{"formula": "infinite-layer SrCuO2", "sg": "P4/mmm", "xc": "HSE06", "volume [Å³/atom]": 13.2}
{"formula": "MgZr2O5", "sg": "P2_1/c", "xc": "r2SCAN+rVV10", "density [g/cm³]": 5.38, "cohesive energy [eV/atom]": 7.04}
{"formula": "Cu2CoScO5", "sg": "C2/m", "xc": "r2SCAN+U", "remark": "the magnetic order is undecided", "magnetic moment [μB/atom]": 0.31}
{"formula": "Zr3TaRe4", "sg": "Im-3m", "xc": "r²SCAN", "density [g/cm³]": 14.36, "energy above competing phases [meV/atom]": 106, "cohesive energy [eV/atom]": 7.19, "states at Fermi level [per eV per atom]": 0.57}